Calculated properties

Task: estimate the transition-state theory on rev-vdW-DF2//r2SCAN+rVV10 result for the etch step (*Si)3SiBr + H2O(g) → (*Si)3Si(OH) + HBr(g) (H2O replacing Br) on bromine-terminated silicon (111) with one Si-Br bond per top-layer atom (in-plane cell area of 1.15 nm²) (remark: r2SCAN+rVV10 missed its lab check on barriers; a higher saddle may lie on the way).
Answer: log10 of the rate of crossing the barrier in s⁻¹ (from the gas at 1 Torr, per free site, 25 °C) -21.4, log10 of the rate of crossing the barrier in s⁻¹ (from the gas at 1 Torr, per free site, 250 °C) -11.7, log10 of the rate of crossing the barrier in s⁻¹ (from the gas at 1 Torr, per free site, 600 °C) -6.4 and log10 of the rate constant of crossing the barrier in s⁻¹ (from the adsorbed state, 25 °C) -15.3

Q: What does transition-state theory on HSE06-D3(BJ)//r2SCAN+rVV10 with a CCSD(T) cluster correction give for the reaction O-H* + SiI4 → O-SiI3* + HI (first ligand exchange) on OH-terminated α-cristobalite SiO2(101) with 4.9 OH nm⁻² as single silanols (simulation cell of area 1.63 nm²) (remark: r2SCAN+rVV10 missed its lab check on barriers)?
A: The log10 of the rate of crossing the barrier in s⁻¹ (from the gas at 1 Torr, per free site, 100 °C) is -6.1, the log10 of the rate of crossing the barrier in s⁻¹ (from the gas at 1 Torr, per free site, 200 °C) is -5.0, the log10 of the rate of crossing the barrier in s⁻¹ (from the gas at 1 Torr, per free site, 300 °C) is -4.2, the log10 of the rate of crossing the barrier in s⁻¹ (from the gas at 1 Torr, per free site, 400 °C) is -3.7, the log10 of the rate constant of crossing the barrier in s⁻¹ (from the adsorbed state, 100 °C) is -3.7 and the log10 of the rate constant of crossing the barrier in s⁻¹ (from the adsorbed state, 200 °C) is -0.4.